DFT results

RuLaF6 (No. 225); hybrid DFT (HSE06); magnitude of the largest Ru magnetic moment within atomic spheres: 0.65 μB
Mn2Ca2O5 (No. 46); hybrid DFT (HSE06); magnitude of the largest Mn magnetic moment within atomic spheres: 3.66 μB
CoNiCa2Si4O12 (No. 5); hybrid DFT (HSE06); magnitude of the largest Co magnetic moment within atomic spheres: 2.64 μB; magnitude of the largest Ni magnetic moment within atomic spheres: 1.74 μB
RbSn(SO4)2 (P-3); hybrid DFT (HSE06); magnitude of the largest Sn magnetic moment within atomic spheres: 0.24 μB